First-principles data

According to LAK, ordered Mg0.5Zn0.5Si0.5Ge0.5O3 in R3, #146 (remark: doubtful: it includes the strain energy of another functional's geometry) has an energy of mixing ΔE_mix (reference states: MgZnGe2O6 and MgZnSi2O6, both in space group R3) of 7.088 meV/atom.